crystal, symmetry, theory, calculated E_g [eV]
SrCa3Mn3TiO12, Amm2, r2SCAN+U, 0.84